First-principles data

crystal & system & theory & remark & result \\
\hline
bare C54-TiSi2(001) & surface Ti atom (bonded to 8 Si, and to Cl of the adsorbate; 0.1 Å above the adsorbate-free surface's top heavy atom; one of 4 alike) beside reacted GeCl4 (split into Ge (on Si) and 4 × Cl (on Ti)), coverage 0.64 per nm² & r2SCAN on r2SCAN+rVV10 geometries & the thin slab distorts; the surface is metastable, as it has a lower form; other products may be lower & ground-state partial charge on Ti from Bader analysis 1.39 e; Bader charge on Ti in the core-hole state, including the charge of the hole 0.99 e; full span of initial-state Ti 2p3/2 XPS shifts within the set of like atoms (highest − lowest) 0.10 eV \\
anatase (TiO$_{2}$) & titanium-site zinc, charge 0, atom: Ti with 6 O at 1.78 to 2.04 Å, 3.2 Å from the defect & r²SCAN & metastable, as the same atoms form a lower defect & ground-state q$_{Bader}$(Ti) 2.29 e; Ti Bader charge variation ΔQ with respect to the perfect lattice -0.05 e \\
TiN(111), with a full layer of NH in the places of the next N & surface Ti atom (bonded to 3 N, and to 2 Cl of the adsorbate; 1.0 Å above the adsorbate-free surface's top heavy atom) beside reacted Cl2 (split into 2 × Cl (on Ti)), coverage 1.08 per nm² & r2SCAN on r2SCAN+rVV10 geometries & an idealized termination; other products may be lower & ground-state partial charge on Ti from Bader analysis 2.09 e; Bader charge on Ti in the core-hole state, including the charge of the hole 1.74 e \\